{"compound": "Ta3Te5S", "system": "sheet", "method": "GGA-PBEsol", "average nearest-neighbour interatomic distance [angstrom]": 2.628, "geometric thickness (center to center of the outermost atoms) [angstrom]": 3.724, "a-axis lattice constant [angstrom]": 6.170, "mean S–neighbor distance (3 nearest neighbors) [angstrom]": 2.440, "mean Te–neighbor distance (3 nearest neighbors) [angstrom]": 2.784}
{"compound": "K2BiAsSnS6", "space_group": "P3", "method": "LDA", "polycrystalline longitudinal sound velocity [km s⁻¹]": 3.749, "polycrystalline transverse sound velocity [km s⁻¹]": 1.982, "Debye temperature Θ_D from the average sound velocity [K]": 224.9}
{"compound": "potassium molybdenum silver carbide KMo2AgC2", "space_group": "P-6m2, #187", "method": "GGA-PBEsol", "a-axis lattice constant [angstrom]": 3.108, "c lattice constant [angstrom]": 10.81, "calculated density [g/cm3]": 6.659, "average nearest-neighbour interatomic distance [angstrom]": 2.295, "minimum interatomic distance [angstrom]": 1.997}
{"compound": "tantalum niobium boride Ta5NbB4", "space_group": "P4/m, #83", "method": "GGA-PBEsol", "remark": "doubtful: it includes the strain energy of another functional's geometry", "mixing enthalpy with respect to P4/mbm Nb3B2 and P4/mbm Ta3B2 [meV/atom]": 0.836}
{"compound": "PtSnS2Se2", "space_group": "Pm, #6", "system": "sheet, 1 layer", "method": "rev-vdW-DF2", "remark": "doubtful", "electron affinity [eV]": 4.58}
{"compound": "Ti4PtAl7 intermetallic", "space_group": "Pmmm, #47", "system": "neutral Ti vacancy defect (next to 10 Al and 2 Ti), 24-atom cell, from the pure elements", "method": "r²SCAN", "remark": "doubtful: it includes the strain energy of another functional's geometry", "E_f [eV]": 2.28}
{"compound": "cadmium tin sulfide CdSnS2", "space_group": "R3m, #160", "method": "revTPSS", "remark": "doubtful: it includes the strain energy of another functional's geometry", "enthalpy of formation [eV atom⁻¹]": -0.30}
{"compound": "scandium indium aluminum nitride Sc2InAlN4", "space_group": "P3m1, #156", "system": "neutral N vacancy defect (next to 1 Al and 3 Sc), 32-atom cell, from the pure elements", "method": "GGA-PBEsol", "E_f [eV]": 4.19}
{"compound": "Bi2Sb2Se3Te3", "system": "sheet", "method": "r²SCAN", "ionization potential (IP) [eV]": 5.48}
{"compound": "hafnium tin oxide HfSnO4", "space_group": "I41md, #109", "system": "(110) surface plane, 7.2 Å film", "method": "HSE06@PBE", "calculated E_g (direct) [eV]": 4.002}
{"compound": "hafnium oxide HfO2", "space_group": "P42/nmc, #137", "method": "GGA-PBEsol", "a-axis lattice constant [angstrom]": 3.552, "c lattice constant [angstrom]": 5.129}
{"compound": "strontium aluminum silicide SrAl2Si2", "space_group": "P-3m1, #164", "system": "(11-20) surface plane, 6.3 Å film", "method": "GGA-PBEsol", "near-Fermi-level density of states (DOS, window half-width ≈ 0.2 eV) [states/eV per atom]": 0.268}
{"compound": "Ge3Sc6Sb6As2Te19", "space_group": "Cm, #8", "system": "close pair", "method": "rVV10", "closest separation of the As atom pair [angstrom]": 3.966}
{"compound": "Al3Ga3P5As", "space_group": "P3m1, #156", "system": "neutral P vacancy defect (site 5 of 5), 36-atom cell, from the pure elements", "method": "PET-OMat-S+D3(BJ) (machine-learned potential)", "E_f [eV]": 3.34}
{"compound": "LiMg7", "space_group": "P-6m2", "system": "Zn substituting for Mg (site 3 of 3), under +0.5% of biaxial strain in the (0001) plane, 1 in 21", "method": "r²SCAN", "near-Fermi-level density of states (DOS, window half-width ≈ 0.4 eV) [states/eV per atom]": 0.342}
{"compound": "Si", "space_group": "Ia-3, #206", "system": "(001) surface plane, 13.3 Å film, hydrogen-capped", "method": "LAK", "ionization potential (IP) [eV]": 4.47}
{"compound": "SnHfSe3S", "space_group": "P1, #1", "method": "GGA-PBE", "enthalpy of formation [eV atom⁻¹]": -0.72}
{"compound": "NiCoPt6Ge4Si4", "space_group": "Cm, #8", "method": "GGA-PBE", "near-Fermi-level density of states (DOS, window half-width ≈ 0.4 eV) [states/eV per atom]": 0.297, "mixing enthalpy with respect to Pm Pt3NiGe2Si2 and Pm Pt3CoGe2Si2 [meV/atom]": -1.338}
{"compound": "θ-Al2Cu", "space_group": "I4/mcm", "system": "(101) surface, 3.8 Å film", "method": "GGA-PBE", "average nearest-neighbour interatomic distance [angstrom]": 2.491, "slab thickness between the outermost nuclei [angstrom]": 2.313, "minimum interatomic distance [angstrom]": 2.470}
{"compound": "Y2Al2GeSi", "space_group": "Amm2", "method": "SevenNet-0 (machine-learned potential)", "enthalpy of formation [eV atom⁻¹]": -0.68}
{"compound": "cadmium manganese telluride CdMnTe2", "space_group": "R3m, #160", "method": "GGA-PBE", "remark": "not the ground state", "a-axis lattice constant [angstrom]": 4.601, "c lattice constant [angstrom]": 22.30, "calculated density [g/cm3]": 5.147, "average nearest-neighbour interatomic distance [angstrom]": 2.772, "minimum interatomic distance [angstrom]": 2.729}
{"compound": "BN", "space_group": "P-6m2, #187", "system": "sheet, 3 layers", "method": "HSE", "ionization potential (IP) [eV]": 6.62}
{"compound": "Pd4La2As3P", "space_group": "Amm2, #38", "method": "LAK", "remark": "doubtful: it includes the strain energy of another functional's geometry", "enthalpy of formation [eV atom⁻¹]": -0.91}
{"compound": "SnHfSeS3", "space_group": "C2/m, #12", "method": "r2SCAN+D3(BJ)", "calculated density [g/cm3]": 5.503, "average nearest-neighbour interatomic distance [angstrom]": 2.563, "a-axis lattice constant [angstrom]": 12.92, "b [angstrom]": 7.333, "c lattice constant [angstrom]": 6.021, "conventional-cell β [deg]": 91.76}